Simulation summary

| Crystal | Symmetry | Case | Method | Remark | Result | expt. |
|---|---|---|---|---|---|---|
| ordered Si1.5Ge1.5N4 | Pm | - | SevenNet-l3i5 (machine-learned potential) | - | E_f -0.6 eV per atom | - |
| SnGeSi4(11-20) surface | P3m1 | 8.1-Å-thick slab passivated with hydrogen | r2SCAN | - | VBM depth below vacuum 4.8 eV | - |
| AlN(110) surface | Fm-3m | film thickness 5.7 Å | PBE+D4 | - | calculated electronic band gap 0.8 eV | bulk AlN (wurtzite, P63mc): band gap = 6.2 eV (300 K, direct) |
| KLiSe | P4/nmm | Cd atom occupying a Li lattice site (Cd(Li)), 1 in every 16 substituted | r2SCAN | doubtful | net magnetic moment of the simulation cell (spin only) 1 μ_B; largest atomic spin magnetic moment 0.195 μ_B | - |
| WSeTe | Pnnm | - | LDA | - | calculated electronic band gap 0.8 eV | - |
| MoWSe4 | P-6m2 | neutral H interstitial, 24-atom cell | PBE+D3(BJ) | - | maximum host-atom displacement 0.055 Å | - |
| Ru6Ga5Al | Pmmm | - | revPBE | doubtful: it includes the strain energy of another functional's geometry | E_f -0.3 eV per atom | - |
| NbSiAs | P4/nmm | Bi atom occupying an As lattice site (Bi(As)), 1 in every 8 substituted | PBE | doubtful: it includes the strain energy of another functional's geometry | energy of substitution 1.7 eV | - |
| ordered In1.5Ga0.5O3 | R3 | Sn atom occupying an In lattice site (Sn(In)) (site 1 of 3), 1 in every 12 substituted | PBEsol | - | calculated widest gap in the density of states around EF 1.123 eV; calculated HOMO-LUMO energy gap ΔEHL 0.000 eV | - |
| InGaAlAs3 | P3m1 | (11-20) surface, 10.4 Å film | LDA | - | electron affinity (EA) 4.4 eV | - |
| Ti2InC | P63/mmc | neutral Ti-on-In antisite, 32-atom cell, from the pure elements | PBE | - | E_f 1.3 eV | - |
| Td-WTe2 | - | - | LDA | doubtful: it includes the strain energy of another functional's geometry | E_f 0.0 eV per atom | formation enthalpy = -38 kJ/mol, or -0.131 eV/atom (single crystal, 298.15 K, fluorine combustion calorimetry) |
| In3AlGaP3As2 | Cm | - | PBE+D3(BJ) | - | calculated electronic band gap 0.5 eV | - |
| BeCo(110) surface | Pm-3m | film thickness 14.5 Å | PBEsol | - | surface energy per unit area 3.1 J m⁻² | - |
| thortveitite-type Mg2P2O7(110) surface | - | film thickness 15.0 Å | PBEsol | - | mean nearest-neighbour (NN) spacing 1.626 Å; extent of the slab's atomic coordinates along the surface normal 14.10 Å; minimum distance between any two atoms 1.522 Å | - |
| RbAu(110) surface | Pm-3m | film thickness 11.9 Å | HSE06@PBE | - | electron affinity (EA) 2.6 eV | - |